DFT results

Crystal	System	Method	Remark	Result
amorphous SiO2 slab with an areal density of 4.1 OH per nm²	etch step (*O)3Si(OH) + HF(g) + H2O(g) → (*O)3SiF + H2O(g) + H2O(g) (HF replacing OH, with H2O as the proton's relay), at a site where one Si atom starts bonded to O at 1.59, O at 1.61, O at 1.64, O at 1.65 Å, 1.45 nm² cell	transition-state theory on ωB97M-V//r²SCAN+rVV10	r2SCAN+rVV10 missed its lab check on barriers; one patch of a glass that a learned potential made; one site of one small amorphous model; the surface is metastable, as it has a lower form	log10 of the unimolecular rate constant in s⁻¹ at 25 °C, adsorbed state to transition state -8.4; log10 of the unimolecular rate constant in s⁻¹ at 250 °C, adsorbed state to transition state 0.2; log10 of the unimolecular rate constant in s⁻¹ at 600 °C, adsorbed state to transition state 4.8
low-density a-InGaZnO4 (ρ = 5.24 g/cm³)	O atom (of a hydroxyl; neighbours In at 2.14 Å (which has 5 O), In at 2.16 Å (5 O), Zn at 2.26 Å (5 O); H at 0.984 Å; 0.98 Å from the defect) at interstitial H (charge +1; as a hydroxyl; nearest metals In at 2.6 Å, Zn at 2.6 Å, Ga at 2.7 Å, In at 2.8 Å and Zn at 2.8 Å)	LAK ΔSCF on r²SCAN geometries	a learned potential made the glass; without the cell's charged background, about 0.2 eV higher per unit of positive charge	core-electron binding energy shift ΔCEBE of O 1s from the O mean in the defect-free film 1.83 eV